DFT results

formula & space group & experimental value & theory & CBM effective mass [m_e] \\
\hline
RhI2Cl & C2/m & - & r²SCAN+rVV10 & 1.17 \\
anti-Ruddlesden–Popper Ba4As2O & I4/mmm & - & r²SCAN+rVV10 & 0.29 \\
T2-MgAl2C2 & - & - & r²SCAN+rVV10 & 0.38 \\
CaPbSb2Br4 & P3m1 & - & r²SCAN+rVV10 & 0.36 \\
GaSe & P-3m1 & GaSe (phase not stated): electron mass = 0.5 m_e (in the basal plane) & r2SCAN & 0.15 \\
AgI & P-3m1 & AgI (phase not stated): electron mass = 0.53 m_e (weighted average over directions) & r²SCAN+D4 & 0.27 \\
ZrIBr & Pnma & - & r2SCAN & 1.06 \\
KCuP2Se5 & P21/c & - & r²SCAN+rVV10 & 1.61 \\
NaCaI3 & Pnma & - & r²SCAN+rVV10 & 0.80 \\
MgInS2Br & R-3m & - & r2SCAN & 0.56 \\
vacancy-ordered double perovskite Rb2HfCl6 & - & - & r²SCAN+rVV10 & 2.02 \\
Tl2ZnS4 & P21/m & - & r²SCAN+rVV10 & 0.13 \\